r2SCAN+rVV10 gives a rearranged form of bare β-Ga2O3(010), after adsorbing 0.7 HBr per nm² (1.37 nm² cell) a mean Bader charge before the modification (surface O bonded to 1 H of the added atoms) of -1.21 e, a mean Bader charge after the modification (surface O bonded to 1 H of the added atoms) of -1.27 e, a mean length of the intact back bonds to Ga before the modification (surface O bonded to 1 H of the added atoms) of 1.825 Å and a mean length of the intact back bonds to Ga after the modification (surface O bonded to 1 H of the added atoms) of 1.937 Å.

HSE06 ΔSCF on r2SCAN+rVV10 geometries gives an N atom (in C2H6N; bonded to 2 C, and to Ga of the surface) of the adsorbed product of the step Ta(NMe2)5 → Ta(NMe2)4* + NMe2* on bare amorphous InGaZnO4 (coverage 0.86 per nm²) (remark: its lab check passed, but had no case like this; one small patch, and a learned potential made the glass; the product may have lower forms) a core-level N 1s binding energy (from the vacuum level of the adsorbate-free surface, calibrated to one measured line) of 404.04 eV.

r2SCAN+rVV10 gives the etch step (*O)3SiF + SF4(g) → (*O)2SiF2 + *OSF3 (SF4 breaking the Si-O back bond) on amorphous SiO<sub>2</sub> surface bearing 4.1 OH per square nanometer (cleavage of the 1.60 Å bond of the Si initially coordinated by F at 1.58 Å and O at 1.60, 1.61 and 1.63 Å, cell area 1.45 nm²) (remark: this method missed its lab check on barriers; one patch of a glass that a learned potential made; one site of one small amorphous model; the reference surface relaxed to a lower form; the surface is metastable, as it has a lower form) an activation barrier (from the adsorbed state) of 0.91 eV, a transition-state energy (relative to the separated reactants) of 0.36 eV, a reverse barrier of 0.21 eV and an overall barrier (largest rise from any state to a later one) of 0.91 eV.

r²SCAN gives a defect pair of aluminum at the yttrium position and a hydrogen interstitial in cubic yttria (most favourable atomic arrangement for each defect charge) (remark: one charge would lose its carrier to a band; not checked against measurements) a transition level above valence band (+2/+1) of 0.00 eV, a pressure coefficient of the transition level's height above the valence band (+2/+1) of -14 meV/GPa and a pressure coefficient of the transition level's depth below the conduction band (+2/+1) of 41 meV/GPa.